Q: What does optPBE-vdW give for Fe₇Ni in Pmmm (-0.75% biaxial strain in the (001) plane)?
A: The D(E) averaged from about 0.2 eV below to about 0.2 eV above E_F is 1.077 states/eV per atom, the spin polarization near E_F is -23.16 % and the largest atomic spin magnetic moment is 2.626 μ_B.

Q: What does DFT-HSE06 give for Zr7Te in Fm-3m?
A: The D(E) averaged from about 0.2 eV below to about 0.2 eV above E_F is 0.868 states/eV per atom.

Q: What does rSCAN give for BaRu₂GeP in I4mm?
A: The D(E) averaged from about 0.2 eV below to about 0.2 eV above E_F is 0.430 states/eV per atom.

Q: What does DFT-PBEsol give for Mn₂Fe₂Pd₃ in Imm2 (+6.75% shear strain between [100] and [010]) (remark: doubtful)?
A: The D(E) averaged from about 0.2 eV below to about 0.2 eV above E_F is 0.957 states/eV per atom, the spin polarization near E_F is 7.45 %, the largest atomic spin magnetic moment is 2.495 μ_B, the elastic strain energy is 20.52 meV per atom and the shearing stress (τ) is 7.698 GPa.

Q: What does DFT-HSE06 give for CrMoAs₂ in Pmc2₁ (at 8 GPa)?
A: The D(E) averaged from about 0.2 eV below to about 0.2 eV above E_F is 0.377 states/eV per atom.

Task: estimate the WC result for CrRh6Pt in P4/mmm.
Answer: D(E) averaged from about 0.2 eV below to about 0.2 eV above E_F 1.160 states/eV per atom, spin polarization near E_F 10.25 % and largest atomic spin magnetic moment 1.193 μ_B

Q: What does MS-B86bl give for Nb₃TiC₂N₂ in P3m1?
A: The D(E) averaged from about 0.2 eV below to about 0.2 eV above E_F is 0.380 states/eV per atom.

Q: What does mBEEF give for AuSi₄Sb₂ in C2/m (+2% biaxial strain in the (001) plane)?
A: The D(E) averaged from about 0.2 eV below to about 0.2 eV above E_F is 0.355 states/eV per atom.

Task: estimate the v2-sregTM result for CoRu₂Sb in Fm3̄m (+1% biaxial strain in the (111) plane).
Answer: D(E) averaged from about 0.2 eV below to about 0.2 eV above E_F 0.654 states/eV per atom, mean magnitude of the group velocity on the Fermi surface 3.044 10⁵ m/s, spin polarization near E_F 66.78 % and largest atomic spin magnetic moment 1.734 μ_B

Task: estimate the DFT-HSE06 result for Ru4PtGa5 in P4/mmm.
Answer: D(E) averaged from about 0.2 eV below to about 0.2 eV above E_F 0.423 states/eV per atom

Q: What does SCAN+rVV10 give for Nb₅W in P4/mmm?
A: The D(E) averaged from about 0.2 eV below to about 0.2 eV above E_F is 1.144 states/eV per atom.

Q: What does vdW-DF3-opt1 give for AuSbTe₂ in Cmmm?
A: The D(E) averaged from about 0.2 eV below to about 0.2 eV above E_F is 0.488 states/eV per atom.

Task: estimate the DFT-r2SCAN result for a 2D form of PdNb₂S₆.
Answer: D(E) averaged from about 0.2 eV below to about 0.2 eV above E_F 0.135 states/eV per atom

Q: What does PBEsol+SOC give for PrAgAl₃ in I4mm?
A: The D(E) averaged from about 0.2 eV below to about 0.2 eV above E_F is 1.788 states/eV per atom, the largest atomic spin magnetic moment is 1.939 μ_B and the largest magnitude of the atomic orbital moment μ_L is 1.573 μ_B.

Q: What does HSEsol give for Ti₂WAl₂ in C2/m (-2.4% biaxial strain in the (001) plane)?
A: The D(E) averaged from about 0.2 eV below to about 0.2 eV above E_F is 0.432 states/eV per atom, the elastic strain energy is 18.58 meV per atom and the avg. in-plane stress (+ = tension) is -8.371 GPa.

Q: What does DFT-HSE06 give for MgScPt₂Ga₂ in P3̄m1?
A: The D(E) averaged from about 0.2 eV below to about 0.2 eV above E_F is 0.335 states/eV per atom.